DFT results

Ni₆Co₆RuFe (Amm2, No. 38) | SevenNet-0 (machine-learned potential) | K0 205 GPa
lithium thiogallate (Cm, No. 8) | PBEsol | K0 62 GPa
Ti3Fe5RuGe3 (Imm2) | r²SCAN | K0 234 GPa
ordered PbSnSe₀.₅Te₀.₂₅S₁.₂₅ (Immm, No. 71) | PET-OMAD-S (machine-learned potential) | K0 52 GPa
Be2HgZnS4 (Cm) | PBEsol | K0 78 GPa
ordered GeS₀.₂₅Se₀.₅Te₀.₂₅ (Pm, No. 6) | rVV10 | K0 28 GPa
Mn₂CaC₂ (Fddd, No. 70) | PET-OMat-S (machine-learned potential) | K0 172 GPa
Ti3Au4Al (I4/mmm) | PBEsol | K0 154 GPa
Al₃Ir₂La₂ (C2/m, No. 12) | PBEsol | K0 106 GPa
PbAuNaSe₂ (P2/c, No. 13) | SevenNet-l3i5 (machine-learned potential) | K0 17 GPa
Y2Ni4GeAs3 (P-4m2) | PBEsol | K0 139 GPa
AuSrSbTe₃ (P2₁/m, No. 11) | MACE-MPA-0 (machine-learned potential) | K0 25 GPa